orthorhombic barium vanadium sulfide, (110) face, 23.0 Å film; DFT-PBEsol; work function Φ: 3.44 eV
Zr4RhGe in I422, (100) face, 9.8 Å film; DFT-HSE06; density of states within about 0.2 eV of the Fermi energy: 0.836 states/eV per atom
Pd in R-3m, (0001) surface, 13.6 Å film; HSEsol (remark: doubtful: it includes the strain energy of another functional's geometry); surface energy σ: 1.47 J/m^2; vs experimental value: Pd (fcc, Fm-3m): mean surface energy = 2.1 J/m²
Ra2YMoO6 in Fm-3m, (110) face, 6.0 Å film; DFT-r2SCAN; surface energy σ: 1.25 J/m^2